1. GaAl3N4 (space group Amm2): GGA-PBEsol lowest optical phonon frequency at Γ (imaginary shown as negative) 168.6 cm⁻¹, κ_l,avg (300 K) 122.9 W/(m·K), isotopically pure lattice thermal conductivity κ_pure at 300 K, averaged over x, y and z 128.3 W/(m·K)
2. Ga7AlS8 (space group #156), -1% strain applied along the [11-20] axis: PET-MAD-S 1.6+D3(BJ) (machine-learned potential) volume per atom 21.3 Å³ per atom
3. Ta7Mo (space group P4/mmm): EAM (force field) Hill shear modulus 71.41 GPa, Young's modulus (Voigt–Reuss–Hill average) 191.2 GPa, stiffness matrix element C11 304.0 GPa, stiffness matrix element C12 126.6 GPa, stiffness matrix element C13 163.4 GPa, stiffness matrix element C33 265.9 GPa
4. Ti8Mo2CuNi (space group #139): GGA-PBEsol volume per atom 15.1 Å³ per atom
5. BeMg3TeS3 (space group #8): GGA-PBEsol K_0 55 GPa
6. ZrMoSe4 (space group #59): r²SCAN theoretical electronic band gap 0.00 eV
7. N2H8AtCl (space group #216): r²SCAN+D4 theoretical electronic band gap 4.12 eV
8. Cu2In (space group Fd-3m): DFT-LDA enthalpy of formation -0.04 eV atom⁻¹ [experiment: Cu2In (η, P63/mmc): formation enthalpy -24 kJ/mol]
9. MnNi5 (space group #65): GGA-PBEsol lowest optical phonon frequency at Γ (imaginary shown as negative) 192.1 cm⁻¹
10. AuIn2 (space group #225), +1.5% [110] uniaxial strain, lateral dimensions fixed: HSE mean density of states in a window of roughly ±0.2 eV centred on E_F 0.310 states/eV per atom, mean Fermi speed 13.75 10⁵ m/s, elastic strain energy 1.461 meV per atom, axial stress under uniaxial loading (tensile positive) 0.947 GPa
11. TaVSn2 (space group #107): r²SCAN lowest optical phonon frequency at Γ (imaginary shown as negative) 67.66 cm⁻¹
12. WMo2O8 (space group #164): TASK theoretical electronic band gap 0.00 eV